Substitutional As on the S site in CdHgSTe in P-4m2 (on 1 of 8 sublattice sites) was studied in r2SCAN meta-GGA, where its lattice constant a equals 4.395 Å, its lattice constant c equals 12.59 Å, its mean distance from the doped site to its 4 nearest neighbours equals 2.582 Å and its change in volume per atom equals 0.278 %.
The (11-20) surface of CaSrF4 in R-3m (5.9 Å film) was studied in HSE06@PBE, where its ionization potential equals 8.15 eV.
Within HSE06@PBE, the (111) surface of SrH2 in Fm-3m (16.9 Å film) is found to have a theoretical band gap of 2.19 eV.
Cu2GeTe3 in Imm2 was studied in rev-vdW-DF2, where its density of states within about 0.2 eV of the Fermi level equals 0.177 states/eV per atom.
A neutral N vacancy in aluminium nitride (AlN) in R-3m (32-atom supercell at +0.8% (111) epitaxial strain) was studied in GGA-PBEsol, where its net spin moment of the cell equals 1 μB and its largest spin moment on one atom equals 0.031 μB.
AlBN2 in P3m1 was studied in PET-OMat-S (machine-learned potential), where its energy of formation equals -0.98 eV per atom.
Within r2SCAN meta-GGA, the (101) face of copper(II) oxide (CuO) in P4<sub>2</sub>/mmc (5.1 Å slab) is found to have a density of states within about 0.2 eV of the Fermi level of 0.649 states/eV per atom.
Substitutional S on the N site in rock-salt hafnium mononitride (on 1 of 16 sublattice sites) was studied in GGA-PBE, where its density of states within about 0.4 eV of the Fermi level equals 0.292 states/eV per atom.